Simulation summary

formula	symmetry	theory	width of hyperbolic range [eV]	mean interband ε2 from 800 to 2500 nm
Au₂Ag₃Sr₂	C2/m	r2SCAN	0.00	28